{"formula": "H-passivated Si0.5Ge0.5(100)-2×1 surface with one H atom per dimer atom", "case": "band of the bend of GeH bonded to two Ge and Si (2 modes per cell) at the reacting site before the step Si-H* + Hf(NMe2)4 → Si-Hf(NMe2)3* + HNMe2, A_cell = 1.2 nm²", "xc": "GGA-PBEsol", "remark": "one random arrangement of the alloy", "ω_harm (intensity-weighted mean) [cm⁻¹]": 530}
{"formula": "α-cristobalite SiO2(101) with 4.9 single silanols per nm²", "case": "band of the bend of OH bonded to Si (the 3rd highest in wavenumber of 3 such; 3 modes per cell) at the reacting site before the step Hf-O-H* + HfCl4 → Hf-O-HfCl3* + HCl (earlier: HfCl4 binds at O-H and loses Cl as HCl, then H2O replaces the grafted group's Cl with OH, releasing HCl (three times)), 1.6 nm² cell", "xc": "GGA-PBEsol", "remark": "such values missed their lab check in r2SCAN+rVV10; less sure, as it couples to atoms that were held", "ω_harm (intensity-weighted mean) [cm⁻¹]": 892}
{"formula": "HZO", "sg": "Pc, no. 7", "case": "H(i)-Sr(Hf) associate, polar orthorhombic phase, Hf and Zr in alternate (001) planes, charge -1, C1 symmetry, local vibrational mode: the highest of 2, mainly a stretch of O-H", "xc": "r²SCAN", "harmonic wavenumber [cm⁻¹]": 3613, "ω_harm (defect H → D) [cm⁻¹]": 2626, "harmonic wavenumber after ¹⁶O → ¹⁸O isotopic substitution of one oxygen atom 0.97 Å from the defect's hydrogen [cm⁻¹]": 3602}
{"formula": "fully passivated Ge(100)-2×1 with one OH on each dimer atom along one side of the row and one H on each along the other", "case": "band of the O-H stretch of hydrogen-bonded OH bonded to Ge (one mode per cell) at the reacting site after the step O-H* + Hf(NEtMe)4 → O-Hf(NEtMe)3* + HNEtMe, A_cell = 1.3 nm²", "xc": "GGA-PBEsol", "remark": "the product may have lower forms", "harmonic wavenumber [cm⁻¹]": 2970}
{"formula": "gaseous MnI3⁺", "case": "sextet, rearranged, cation of: manganese triiodide", "xc": "ωB97X-D3(BJ)", "harmonic wavenumber of normal mode 1 of 6 in order of increasing frequency [cm⁻¹]": 21, "harmonic wavenumber of normal mode 2 of 6 in order of increasing frequency [cm⁻¹]": 34, "harmonic wavenumber of normal mode 3 of 6 in order of increasing frequency [cm⁻¹]": 108, "harmonic wavenumber of normal mode 4 of 6 in order of increasing frequency [cm⁻¹]": 109, "harmonic wavenumber of normal mode 5 of 6 in order of increasing frequency [cm⁻¹]": 239, "harmonic wavenumber of normal mode 6 of 6 in order of increasing frequency [cm⁻¹]": 343}
{"formula": "Si(001)-(2×1) surface terminated with hydrogen except at the reaction site", "case": "band of the rock of CH3 bonded to Si (mixed with the wag of SiH2 bonded to C and Ge; the higher in wavenumber of 2 such; 2 modes per cell) at the reacting site after the step SiH3CH3(g) → SiH2CH3* + H* (at the two atoms of one dimer (bare Ge and bare Ge)), A_cell = 2.4 nm²", "xc": "GGA-PBEsol", "remark": "the product may have lower forms", "ω_harm (intensity-weighted mean) [cm⁻¹]": 822}
{"formula": "gaseous Ru(O)H2", "case": "name: dihydridooxoruthenium", "xc": "ωB97X-D3(BJ)", "harmonic wavenumber of normal mode 1 of 6 in order of increasing frequency [cm⁻¹]": 592, "harmonic wavenumber of normal mode 2 of 6 in order of increasing frequency [cm⁻¹]": 618, "harmonic wavenumber of normal mode 3 of 6 in order of increasing frequency [cm⁻¹]": 712, "harmonic wavenumber of normal mode 4 of 6 in order of increasing frequency [cm⁻¹]": 1029, "harmonic wavenumber of normal mode 5 of 6 in order of increasing frequency [cm⁻¹]": 2152, "harmonic wavenumber of normal mode 6 of 6 in order of increasing frequency [cm⁻¹]": 2204}
{"formula": "InGaZnO4", "sg": "P2/m", "case": "Si on Ga's site next to a vacancy of Ga, Ga and Zn ordered in rows, charge -2, C1 symmetry, local vibrational mode: the 3rd highest of 4, mostly of atoms other than the defect's Si", "xc": "HSE06 at r2SCAN's lattice", "remark": "its lab check passed, but had no case like this", "harmonic wavenumber [cm⁻¹]": 821}
{"formula": "bare Ru(0001) surface", "case": "band of the bend of CH bonded to two C and Ru (the 6th highest in wavenumber of 7 such; 2 modes per cell) at the reacting site after the step aniline → NHPh* + H* (aniline dissociates at a bond to H), A_cell = 1.0 nm²", "xc": "GGA-PBEsol", "remark": "such values missed their lab check in r2SCAN+rVV10; the product may have lower forms", "ω_harm (intensity-weighted mean) [cm⁻¹]": 839}
{"formula": "fluorinated wurtzite ZnO(0001), with 5.6 bridging F per nm²", "case": "band of the symmetric Zn-F stretch of F bonded to three Zn (mixed with the motion of the slab's own bonds; 6 modes per cell), 1.1 nm² cell", "xc": "GGA-PBEsol", "remark": "such values missed their lab check in r2SCAN+rVV10; the slab has an unscreened polarization field; less sure, as it couples to atoms that were held", "ω_harm (intensity-weighted mean) [cm⁻¹]": 355}
{"formula": "baddeleyite-type hafnium oxide", "case": "C(i), charge +4, C1 symmetry, local vibrational mode: the 2nd highest of 4", "xc": "r²SCAN", "remark": "its lab check passed, but had no case like this; the structure may be metastable in r2SCAN", "harmonic wavenumber [cm⁻¹]": 1022, "harmonic LVM frequency (defect carbon as ¹³C instead of ¹²C) [cm⁻¹]": 991, "harmonic wavenumber after ¹⁶O → ¹⁸O isotopic substitution of one oxygen atom 1.39 Å from the defect's carbon [cm⁻¹]": 1016}
{"formula": "4H-silicon carbide", "case": "B(i), 4H polytype, charge +1, C3v symmetry, local vibrational mode: the 2nd highest of 2, mostly of atoms other than the defect's B, in a phonon gap", "xc": "RPBE at r2SCAN's lattice", "remark": "its lab check passed, but had no case like this", "harmonic wavenumber [cm⁻¹]": 655}